When a F<sub>O</sub> center in cubic yttrium oxide (Ia-3, no. 206) (charge 0, spin 1/2, about C1 symmetry, nucleus: Y with 6 O at 2.24 to 2.37 Å, 3.72 Å from the atom with the most spin) is calculated with DD-PBE0 on HSE06 geometries (remark: hardly checked against measurements for such a metal; this charge is never the stable one; the orbital term is left out, and may be large; the isotropic part lacks core polarization), the ⁸⁹Y isotropic hyperfine coupling constant is -21.3 MHz and the ⁸⁹Y dipolar hyperfine coupling constant T (A∥ = A<sub>iso</sub> + 2T) is -2.74 MHz.
When a pair of neutral B and K atoms in vacuum (classical trajectories on the repulsive branch of the lowest potential curve found, K impinging on stationary B, laboratory impact energy) is calculated with scalar-relativistic r2SCAN (remark: not checked against measurements), the nuclear stopping cross-section S<sub>n</sub>(E) at E = 462 eV is 322 eV Å², the nuclear stopping cross-section S<sub>n</sub>(E) at E = 1385 eV is 490 eV Å², the nuclear stopping cross-section S<sub>n</sub>(E) at E = 4617 eV is 632 eV Å² and the nuclear stopping cross-section S<sub>n</sub>(E) at E = 13851 eV is 706 eV Å².
When an isolated Al adatom on tetragonal D0_22 Al<sub>3</sub>Ta(101) with Al termination (most stable termination, unreconstructed) is calculated with GGA-PBEsol (remark: not checked against measurements; this ideal face wouldn't be stable in equilibrium), the ΔE<sub>f</sub>^eff vs. stoichiometric bulk at 300 °C is -0.39 eV.
When Sn on Co's site at the prismatic ⟨a⟩ edge dislocation in Co (P63/mmc) (Burgers vector 1/3⟨11-20⟩, line along [0001], glide plane (1-100), one defect per 8.2 Å of line) is calculated with RPBE, the bulk value of the shortest Sn bond length is 2.61 angstrom, the net charge on the tin atom from Löwdin population analysis, in the bulk is -0.68 e and the Hirshfeld-projected atomic moment of tin at a bulk site, away from the dislocation is 0.11 μB.